optB86b-vdW on r2SCAN geometries run on cubic OsAl (Pm-3m), vacancy-mediated Ta diffusion, Al-site species + V_Al pair, chemical-potential range cut off by elemental precipitation or spontaneous vacancies, stability against other compounds not imposed (remark: the same calculation in r2SCAN missed its lab check; diffusion in real samples may be far faster) finished: activation energy of diffusion with equilibrium vacancies, Os-rich = 6.99 eV, activation energy of diffusion with equilibrium vacancies, Al-rich = 7.72 eV
r²SCAN run on cubic NbC (Fm-3m), vacancy-mediated K diffusion, Nb-site species + V_Nb pair, chemical-potential range cut off by elemental precipitation or spontaneous vacancies, stability against other compounds not imposed (remark: this method missed its lab check; may not be converged with the cell's size; an upper bound; diffusion in real samples may be far faster) finished: activation energy of diffusion with equilibrium vacancies, Nb-rich = 7.02 eV, activation energy of diffusion with equilibrium vacancies, C-rich = 6.95 eV
RPBE on r2SCAN geometries run on orthorhombic RhSi (Pnma), vacancy-mediated Na diffusion, Si sublattice, paired with V_Si, lattice parameters b < a < c, rich limits at the elemental references or the onset of spontaneous vacancy formation, other compounds not considered (remark: the same calculation in r2SCAN missed its lab check; diffusion in real samples may be far faster) finished: activation energy of diffusion with equilibrium vacancies, Rh-rich = 1.83 eV, activation energy of diffusion with equilibrium vacancies, Si-rich = 3.41 eV
r²SCAN run on hexagonal WC (P-6m2), vacancy-mediated Ge diffusion, W-site species + V_W pair, chemical-potential range cut off by elemental precipitation or spontaneous vacancies, stability against other compounds not imposed (remark: this method missed its lab check; diffusion in real samples may be far faster) finished: activation energy of diffusion with equilibrium vacancies, W-rich = 9.09 eV, activation energy of diffusion with equilibrium vacancies, C-rich = 8.63 eV
r²SCAN run on orthorhombic TiSi2 (Cmcm), vacancy-mediated Cd diffusion, on the Si site, paired with a V_Si, axes a < c < b, rich limits from the pure elements or spontaneous vacancy formation, competing phases ignored (remark: this method missed its lab check; diffusion in real samples may be far faster) finished: activation energy of diffusion with equilibrium vacancies, Ti-rich = 0.86 eV, activation energy of diffusion with equilibrium vacancies, Si-rich = 1.57 eV
PBEsol on r2SCAN geometries run on cubic HfC (Fm-3m), vacancy-mediated Si diffusion, C-site species + V_C pair, chemical-potential range cut off by elemental precipitation or spontaneous vacancies, stability against other compounds not imposed (remark: the same calculation in r2SCAN missed its lab check; diffusion in real samples may be far faster) finished: activation energy of diffusion with equilibrium vacancies, Hf-rich = 2.88 eV, activation energy of diffusion with equilibrium vacancies, C-rich = 4.10 eV
optB86b-vdW on r2SCAN geometries run on hexagonal TaN (P-6m2), vacancy-mediated Hf diffusion, Ta-site species + V_Ta pair, chemical-potential range cut off by elemental precipitation or spontaneous vacancies, stability against other compounds not imposed (remark: the same calculation in r2SCAN missed its lab check; diffusion in real samples may be far faster) finished: activation energy of diffusion with equilibrium vacancies, Ta-rich = 7.17 eV, activation energy of diffusion with equilibrium vacancies, N-rich = 4.50 eV
RPBE on r2SCAN geometries run on tetragonal IrO2 (P42/mnm), vacancy-mediated Zn diffusion, Ir-site species + V_Ir pair, chemical-potential range cut off by elemental precipitation or spontaneous vacancies, stability against other compounds not imposed (remark: the same calculation in r2SCAN missed its lab check; a structure wasn't relaxed in its final electronic state; diffusion in real samples may be far faster) finished: activation energy of diffusion with equilibrium vacancies, Ir-rich = 5.88 eV, activation energy of diffusion with equilibrium vacancies, O-rich = 4.05 eV
optB86b-vdW on r2SCAN geometries run on Mo3Si (Pm-3n), V migration by the vacancy mechanism, on Mo's site, paired with a vacancy of Mo, rich limits set by the pure elements or spontaneous vacancies, ignoring other compounds (remark: the same calculation in r2SCAN missed its lab check; diffusion in real samples may be far faster) finished: activation energy of diffusion with equilibrium vacancies, Mo-rich = 5.03 eV, activation energy of diffusion with equilibrium vacancies, Si-rich = 4.62 eV
r²SCAN run on NbN (P-6m2), Hf migration by the vacancy mechanism, on Nb's site, paired with a vacancy of Nb, rich limits set by the pure elements or spontaneous vacancies, ignoring other compounds (remark: this method missed its lab check; diffusion in real samples may be far faster) finished: activation energy of diffusion with equilibrium vacancies, Nb-rich = 6.43 eV, activation energy of diffusion with equilibrium vacancies, N-rich = 3.78 eV
PBEsol on r2SCAN geometries run on tetragonal Nb4N3 (I4/mmm), vacancy-mediated K diffusion, Nb-site species + V_Nb pair, chemical-potential range cut off by elemental precipitation or spontaneous vacancies, stability against other compounds not imposed (remark: the same calculation in r2SCAN missed its lab check; diffusion in real samples may be far faster) finished: activation energy of diffusion with equilibrium vacancies, Nb-rich = 5.66 eV, activation energy of diffusion with equilibrium vacancies, N-rich = 3.62 eV
r²SCAN run on cubic TiC (Fm-3m), V_{Ti} migration, self-diffusion, X-rich limits taken at the pure elements or where vacancies form spontaneously, without other compounds of the system (remark: this method missed its lab check; a lower path may be missing; diffusion in real samples may be far faster) finished: activation energy of diffusion with equilibrium vacancies, Ti-rich = 9.95 eV, activation energy of diffusion with equilibrium vacancies, C-rich = 9.15 eV
optB86b-vdW on r2SCAN geometries run on cubic ZrC (Fm-3m), vacancy-mediated Y diffusion, Zr-site species + V_Zr pair, chemical-potential range cut off by elemental precipitation or spontaneous vacancies, stability against other compounds not imposed (remark: the same calculation in r2SCAN missed its lab check; a lower path may be missing; diffusion in real samples may be far faster) finished: activation energy of diffusion with equilibrium vacancies, Zr-rich = 11.85 eV, activation energy of diffusion with equilibrium vacancies, C-rich = 10.67 eV
r²SCAN run on hexagonal Ti5Si3 (P63/mcm), vacancy-mediated Fe diffusion, Ti-site species + V_Ti pair, chemical-potential range cut off by elemental precipitation or spontaneous vacancies, stability against other compounds not imposed (remark: this method missed its lab check; a lower path may be missing; diffusion in real samples may be far faster) finished: activation energy of diffusion with equilibrium vacancies, Ti-rich = 5.55 eV, activation energy of diffusion with equilibrium vacancies, Si-rich = 4.25 eV
r²SCAN run on cubic ZrN (Fm-3m), vacancy-mediated La diffusion, Zr-site species + V_Zr pair, chemical-potential range cut off by elemental precipitation or spontaneous vacancies, stability against other compounds not imposed (remark: this method missed its lab check; diffusion in real samples may be far faster) finished: activation energy of diffusion with equilibrium vacancies, Zr-rich = 6.35 eV, activation energy of diffusion with equilibrium vacancies, N-rich = 4.14 eV
r²SCAN run on hexagonal Re (P63/mmc), vacancy-mediated Os diffusion, replacing rhenium, with a rhenium-site vacancy as its partner (remark: this method missed its lab check on differences between solutes) finished: activation energy of diffusion with equilibrium vacancies = 5.48 eV, E_a for diffusion at constant c_v = 2.23 eV
optB86b-vdW on r2SCAN geometries run on cubic RhAl (Pm-3m), vacancy-mediated Cr diffusion, Al-site species + V_Al pair, chemical-potential range cut off by elemental precipitation or spontaneous vacancies, stability against other compounds not imposed (remark: the same calculation in r2SCAN missed its lab check; diffusion in real samples may be far faster) finished: activation energy of diffusion with equilibrium vacancies, Rh-rich = 2.88 eV, activation energy of diffusion with equilibrium vacancies, Al-rich = 4.61 eV
PBEsol on r2SCAN geometries run on cubic ScAl (Pm-3m), vacancy-mediated Mg diffusion, Sc-site species + V_Sc pair, chemical-potential range cut off by elemental precipitation or spontaneous vacancies, stability against other compounds not imposed (remark: the same calculation in r2SCAN missed its lab check; the whole cell distorts, so it may depend on the cell's size; an upper bound; diffusion in real samples may be far faster) finished: activation energy of diffusion with equilibrium vacancies, Sc-rich = 2.90 eV, activation energy of diffusion with equilibrium vacancies, Al-rich = 1.96 eV
RPBE on r2SCAN geometries run on hexagonal Pd2Si (P-62m), vacancy-mediated Sc diffusion, Pd-site species + V_Pd pair, chemical-potential range cut off by elemental precipitation or spontaneous vacancies, stability against other compounds not imposed (remark: the same calculation in r2SCAN missed its lab check; diffusion in real samples may be far faster) finished: activation energy of diffusion with equilibrium vacancies, Pd-rich = 2.43 eV, activation energy of diffusion with equilibrium vacancies, Si-rich = 1.44 eV
PBEsol on r2SCAN geometries run on trigonal Ni2Al3 (P-3m1), vacancy-mediated Cu diffusion, Ni-site species + V_Ni pair, chemical-potential range cut off by elemental precipitation or spontaneous vacancies, stability against other compounds not imposed (remark: the same calculation in r2SCAN missed its lab check; diffusion in real samples may be far faster) finished: activation energy of diffusion with equilibrium vacancies, Ni-rich = 4.77 eV, activation energy of diffusion with equilibrium vacancies, Al-rich = 3.22 eV
r²SCAN run on hexagonal Ti3SiC2 (P63/mmc), vacancy-mediated Sb diffusion, replacing silicon, with a silicon-site vacancy as its partner (remark: this method missed its lab check; diffusion in real samples may be far faster) finished: E_a for diffusion, equilibrium c_v, vs. bulk Si = 2.65 eV
RPBE on r2SCAN geometries run on cubic TaC (Fm-3m), vacancy-mediated Ir diffusion, C-site species + V_C pair, chemical-potential range cut off by elemental precipitation or spontaneous vacancies, stability against other compounds not imposed (remark: the same calculation in r2SCAN missed its lab check; diffusion in real samples may be far faster) finished: activation energy of diffusion with equilibrium vacancies, Ta-rich = 2.66 eV, activation energy of diffusion with equilibrium vacancies, C-rich = 3.07 eV
r²SCAN run on NiAl (Pm-3m), Be migration by the vacancy mechanism, on Ni's site, paired with a vacancy of Ni, rich limits set by the pure elements or spontaneous vacancies, ignoring other compounds (remark: this method missed its lab check; an upper bound; diffusion in real samples may be far faster) finished: activation energy of diffusion with equilibrium vacancies, Ni-rich = 3.65 eV, activation energy of diffusion with equilibrium vacancies, Al-rich = 2.59 eV
r²SCAN run on trigonal Nb2N (P-31m), vacancy-mediated Li diffusion, Nb-site species + V_Nb pair, chemical-potential range cut off by elemental precipitation or spontaneous vacancies, stability against other compounds not imposed (remark: this method missed its lab check; diffusion in real samples may be far faster) finished: activation energy of diffusion with equilibrium vacancies, Nb-rich = 5.78 eV, activation energy of diffusion with equilibrium vacancies, N-rich = 4.20 eV
optB86b-vdW on r2SCAN geometries run on IrSi (Pnma), Pd migration by the vacancy mechanism, on Ir's site, paired with a vacancy of Ir, axes b < a < c, rich limits set by the pure elements or spontaneous vacancies, ignoring other compounds (remark: the same calculation in r2SCAN missed its lab check; an upper bound; diffusion in real samples may be far faster) finished: activation energy of diffusion with equilibrium vacancies, Ir-rich = 4.54 eV, activation energy of diffusion with equilibrium vacancies, Si-rich = 3.24 eV
r²SCAN run on cubic RuTi (Pm-3m), vacancy-mediated Pd diffusion, Ti-site species + V_Ti pair, chemical-potential range cut off by elemental precipitation or spontaneous vacancies, stability against other compounds not imposed (remark: this method missed its lab check; may not be converged with the cell's size; an upper bound; diffusion in real samples may be far faster) finished: activation energy of diffusion with equilibrium vacancies, Ru-rich = 4.99 eV, activation energy of diffusion with equilibrium vacancies, Ti-rich = 6.69 eV